According to vdW-DF3-opt1, a Se-on-Sb substitution in NaBeSb (P63/mmc) (1 in 8) has a calculated maximum gap around the Fermi energy of 0.827 eV and a calculated energy gap between occupied and unoccupied states of 0.000 eV.
At the GGA-PBEsol level, the (11-20) surface of GaAl5 (P-6m2) (4.3 Å film) shows a mean NN distance of 2.694 Å, a vertical distance between the film's topmost and bottommost nuclei of 2.900 Å and a shortest interatomic distance of 2.654 Å.
At the r²SCAN+D3(BJ) level, the (010) face of Ca5As4P4 (C2/m) (6.0 Å film) shows a calculated minimum direct band gap of 1.365 eV.
At the GGA-PBEsol level, a (11-20)-oriented film of GdCuO2 (about 7 Å thick (on the ordered crystal's own axes)) shows a magnetic moment of 1.8 μ_B/atom.